First-principles data

the W<sub>0.75</sub>Mo<sub>0.25</sub>S<sub>2</sub>/WTe<sub>2</sub> vdW heterojunction was studied in r²SCAN+rVV10 with HSE06 band edges, where its ΔE<sub>c</sub> (W0.75Mo0.25S2 relative to WTe2) equals -0.280 eV.